Computed values

Crystal & Space group & Functional & Result \\
\hline
tetragonal CuZn$_2$AlS$_4$ & I-42m & Boltzmann equation in r2SCAN & ratio of coherence conductivity κ$_c$ to total lattice thermal conductivity κ$_L$ at room temperature (BTE with the r2SCAN functional) 1.30 %; r2SCAN Boltzmann-transport lattice thermal conductivity anisotropy (highest/lowest direction) at room temperature 1.02; minimum over directions of the lattice thermal conductivity κ$_l$ at room temperature from r2SCAN Boltzmann transport 12.30 W/(m·K); mean relative phonon linewidth at room temperature (BTE, r2SCAN) 2.38 %; mean phonon thermal conductivity at room temperature calculated with the r2SCAN functional 12.36 W/(m·K) \\
trigonal Sc$_3$AsSe$_2$ & P-3m1 & anisotropic Eliashberg theory in r2SCAN & Tc within anisotropic Migdal-Eliashberg theory at the r2SCAN level 1.4 K \\